Computed values

Calculations on K$_{3}$SbS$_{3}$ (potassium thioantimonite) (P2$_{1}$3, No. 198) (gap: HSE06) with the Bethe-Salpeter equation (on r2SCAN's bands, from HSE06's gap) yield a photon energy of the first bright exciton (counted from HSE06's gap) of 2.56 eV.
With the Bethe-Salpeter equation (on r2SCAN's bands, from HSE06's gap), we obtain for 3C-silicon carbide (gap: HSE06) a photon energy of the first bright exciton (counted from HSE06's gap) of 5.61 eV.